formula & functional & remark & mean nearest-neighbour bond distance [Å] & ΔEf [eV atom⁻¹] \\
\hline
amorphous Si$_{0.68}$Ca$_{0.2}$B$_{0.12}$O$_{0.535}$N$_{0.803}$ & r2SCAN+rVV10 & a learned potential made the glass & 1.905 & -1.85 \\
a-Si20.9K12.6B5.9Na2.5O58.2 & r2SCAN+rVV10 & a learned potential made the glass & 2.173 & -2.71 \\
amorphous Si51B27Ca22 oxide & r2SCAN+rVV10 & a learned potential made the glass & 1.818 & -2.94 \\
a-Si24.9Ba10.9Al5.2B2.6O24.2N32.1 & r2SCAN+rVV10 & a learned potential made the glass & 2.145 & -1.97 \\